Compound & Space group & Functional & Result \\
\hline
Zr7Sn & P-6m2 & PBEsol, quasi-harmonic to first order & average linear thermal expansion coefficient at room temperature (PBEsol) 7.9 ppm/K; mean linear CTE (300–1000 K, PBEsol) 8.4 ppm/K; PBEsol Grüneisen parameter γ at room temperature 1.30; isochoric thermal pressure coefficient at room temperature calculated with the PBEsol functional 2.42 MPa/K \\
half-Heusler GaLiSn & - & PBEsol, quasi-harmonic to first order & average linear thermal expansion coefficient at room temperature (PBEsol) 18.9 ppm/K; PBEsol Grüneisen parameter γ at room temperature 1.31; isochoric thermal pressure coefficient at room temperature calculated with the PBEsol functional 2.35 MPa/K \\
beta-BMo & - & PBEsol, quasi-harmonic to first order & average linear thermal expansion coefficient at room temperature (PBEsol) 5.5 ppm/K; mean linear CTE (300–1000 K, PBEsol) 6.7 ppm/K; PBEsol Grüneisen parameter γ at room temperature 1.72 \\
Mg2Ni3Si Laves phase & - & PBEsol, quasi-harmonic to first order & average linear thermal expansion coefficient at room temperature (PBEsol) 11.8 ppm/K; mean linear CTE (300–1000 K, PBEsol) 12.9 ppm/K; PBEsol Grüneisen parameter γ at room temperature 1.65; isochoric thermal pressure coefficient at room temperature calculated with the PBEsol functional 4.79 MPa/K \\
BNTi2 & Cmcm & PBEsol, quasi-harmonic to first order & average linear thermal expansion coefficient at room temperature (PBEsol) 5.8 ppm/K; mean linear CTE (300–1000 K, PBEsol) 7.4 ppm/K; PBEsol Grüneisen parameter γ at room temperature 1.40 \\
Sc2AlSi2 & P4/mbm & PBEsol, quasi-harmonic to first order & average linear thermal expansion coefficient at room temperature (PBEsol) 10.5 ppm/K; mean linear CTE (300–1000 K, PBEsol) 11.6 ppm/K; PBEsol Grüneisen parameter γ at room temperature 1.55; isochoric thermal pressure coefficient at room temperature calculated with the PBEsol functional 3.33 MPa/K \\
NdRh3B & Pm-3m & PBEsol, quasi-harmonic to first order & average linear thermal expansion coefficient at room temperature (PBEsol) 8.1 ppm/K; mean linear CTE (300–1000 K, PBEsol) 8.9 ppm/K; PBEsol Grüneisen parameter γ at room temperature 1.84; isochoric thermal pressure coefficient at room temperature calculated with the PBEsol functional 4.61 MPa/K \\
ILaLi2Se2 & P-3m1 & PBEsol, quasi-harmonic to first order & average linear thermal expansion coefficient at room temperature (PBEsol) 32.9 ppm/K; PBEsol Grüneisen parameter γ at room temperature 1.97; isochoric thermal pressure coefficient at room temperature calculated with the PBEsol functional 3.08 MPa/K \\